crystal; space group; functional; result
Cs2Ag2HfTe4; C222; r2SCAN+rVV10; "occupied Te 5s band center relative to the valence band maximum -10.67 eV; number of electrons in occupied 5p states per Te atom 4.8; occupied Te 5p band center relative to the valence band maximum -1.98 eV"
Y6CN2S2; #12; DFT-r2SCAN; "ε2 at 0.5 eV excluding the intraband (Drude) term 24; ε2 at 0.75 eV excluding the intraband (Drude) term 12; ε2 at 1 eV excluding the intraband (Drude) term 11; ε2 at 1.25 eV excluding the intraband (Drude) term 10; ε2 at 1.5 eV excluding the intraband (Drude) term 8.0; ε2 at 2 eV excluding the intraband (Drude) term 7.4"
GaAuY; #12; DFT-r2SCAN; "average atomic basin volume of yttrium from Bader analysis 15.6 Å^3; average atomic basin volume of gold from Bader analysis 27.0 Å^3; average atomic basin volume of gallium from Bader analysis 19.3 Å^3"
Pd8Sc2As; #123; DFT-r2SCAN; "unscreened Drude plasma frequency ħω_p 3.26 eV; minimum unscreened plasma energy over polarizations 2.28 eV; solar absorptance of an opaque sample 44 %; luminous transmittance of a 10 nm thick film 15 %; energy width ΔE of the hyperbolic window 0.00 eV; absorptive part ε2 of the interband dielectric function averaged from 800 to 2500 nm 24"
In2Mg3La; #12; DFT-r2SCAN; "CIELAB lightness L* 84; redness (a*) -1; b* (CIELAB color) 1; C*ab 1"
PaGa2InBr8; #10; DFT-HSE06; computed energy gap 1.69 eV
Al4AuCu15; #123; DFT-r2SCAN; "CIELAB lightness L* 84; redness (a*) 14; b* (CIELAB color) 15; C*ab 20"
RuMnV4; #65; DFT-r2SCAN; "average Bader charge of V 0.52 e; average Bader charge of Mn -0.50 e; average Bader charge of Ru -1.57 e"